crystal; case; functional; remark; result
amorphous Al2O3 surface bearing 7.2 OH groups per nm²; "reaction C3H9OSi* + H* → C3H10OSi at a full inhibitor layer of (diethylamino)trimethylsilane (bound by SiMe3(NEt2) + H* → SiC3H9* + C4H11N; 2.7 per nm²), 1.11 nm² cell"; transition-state theory on rev-vdW-DF2//r2SCAN+rVV10; "r2SCAN+rVV10 missed its lab check on layers' densities and losses; one patch of a glass that a learned potential made; the slab has a lower form"; "Arrhenius activation energy of the forward reaction at 250 °C 0.28 eV; log10(kf/s⁻¹) at 250 °C 10.3; log10(k_rev/s⁻¹) at 250 °C 12.4; Arrhenius activation energy for desorption of the gaseous product at 250 °C 0.83 eV; log10 of the first-order rate constant for desorption of the gaseous product in s⁻¹ at 250 °C 10.7"
amorphous HfO2 with 6.7 OH per nm²; "reaction C3H9OSi* + H* → C3H10OSi at a full inhibitor layer of hexamethyldisilazane (bound by SiMe3(NHSiMe3) + H* → SiC3H9* + SiC3H11N; 2.5 per nm²), 1.19 nm² cell"; transition-state theory on HSE06-D3(BJ)//r2SCAN+rVV10; "r2SCAN+rVV10 missed its lab check on layers' densities and losses; one patch of a glass that a learned potential made"; "Arrhenius activation energy of the forward reaction at 250 °C 0.70 eV; log10(kf/s⁻¹) at 250 °C 5.6; Arrhenius activation energy for desorption of the gaseous product at 250 °C 1.45 eV; log10 of the first-order rate constant for desorption of the gaseous product in s⁻¹ at 250 °C 4.4"